DFT results

We ran DFT-PBE on Hf2ZrTaN4 (space group I-4m2) and found that its DOS within ~0.2 eV of EF is 0.350 states/eV per atom.